Simulation summary

* hexagonal tantalum tungsten carbide (Ta₂WC₃) (P6₃/mmc): r²SCAN atomic volume 10.8 Å³ per atom
* Cu3As (Pm-3m), (111) surface: the study of adsorption in HSE06 (starting from r2SCAN's structures) S adsorption energy (HSE06) -0.32 eV
* SrPb2S3 (C2/m), (001) surface: r2SCAN+rVV10 E_surf 0.51 J m-2
* cubic copper niobium oxide (Cu₃NbO₄) (I23): r2SCAN+U atomic volume 13.3 Å³ per atom